Computed values

Crystal	Space group	Functional	Result
hexagonal chromium heminitride	-	PBEsol+DMFT	largest screened d-shell local moment in the paramagnetic phase 0.462 μ_B; largest instantaneous d-shell moment m_inst 2.072 μ_B; mass enhancement m*/m 1.554
NiGe2 (nickel digermanide)	C2/m	GGA-PBEsol	mean atomic volume 14.8 Å^3/atom